LiSr2AgP2 in Pmma / r2SCAN / ρ_calc 4.276 g cm⁻³ / mean nearest-neighbor separation 2.749 Å